Computed values

Ge3SeS2 (Cmc2_1, No. 36) | DD-r2SCANH with spin-orbit coupling | calculated VBM–CBM gap: 1.69 eV
Li4PdH4 (I4/mmm, No. 139) | phonons alone in r2SCAN, at 300 K | r2SCAN electron mean free path at 300 K: 39.2 nm
CaSn2N2 (P-3m1, No. 164) | r2SCAN | high-frequency dielectric constant ε_∞: 9.32
ScSeBr (Cmcm, No. 63) | HSE06+D3 | calculated smallest direct gap: 2.46 eV | density ρ: 4.19 g/cc | energy relative to competing phases: 33 meV/atom
Rb2SiH6 (Fm-3m, No. 225) | r2SCAN+rVV10 | volume: 14.4 Å³/atom
LaY2Ge (Cmcm, No. 63) | r2SCAN | highest magnetic moment on any atom: 0.31 μ_B | magnetic polarization J: 0.22 T | magnitude of the spin polarization at the Fermi level: 6 % | energy advantage of parallel spin alignment over the best alternative arrangement: 12 meV per magnetic atom
BaPb2S3 (C2/m) | r2SCAN+rVV10 | conduction-band effective mass: 0.30 m0
NdAu2Si2 (I4/mmm, No. 139) | r2SCAN (remark: 4f moments left out) | magnetic moment per atom: 0.00 μB per atom
Cs2CdP2O7 (Pnma, No. 62) | r2SCAN | magnetic moment per atom: 0.00 μB per atom
K2Li2SiSe4 (P2/c, No. 13) | r2SCAN | magnetic moment per atom: 0.00 μB per atom
Ca3Al2Ge4O14 (P321) | a learned potential, harmonic, on a structure that the potential relaxed and DFT didn't | lowest zone-center optical phonon frequency (MLIP, imaginary shown as negative): 47 cm-1 | ML-potential frequency of the top Gamma-point phonon excluding the LO shift: 930 cm-1 | lowest phonon frequency at cell-doubling wavevectors from a machine-learning potential (negative if imaginary): 71 cm-1 | imaginary soft-mode frequency from an ML potential (most negative value, 0 if none): 0 cm-1 | upper limit of the phonon spectrum predicted by an ML potential: 940 cm-1 | average vibrational frequency calculated with a machine-learned force field: 423 cm-1
NaGaTe2 (I-42d, No. 122) | r2SCAN | formation enthalpy: -0.72 eV/atom
SrBrO2(ClO2) (Cm) | r2SCAN | volume: 16.8 Å³/atom
Tl2HgI4 (I-42m, No. 121) | HSE06 | calculated VBM–CBM gap: 2.10 eV
MgHfBi (P4/nmm, No. 129) | PBEsol with the coupling to phonons | Sommerfeld constant γ: 1.89 mJ/(mol K²)
KNa2AgBr4 (P4/mmm, No. 123) | r2SCAN+rVV10 | lowest optical phonon frequency: 27 cm-1 | ω_max(Γ) with LO–TO splitting: 222 cm-1 | frequency of Ag vibrating in phase with its periodic images: 34 cm-1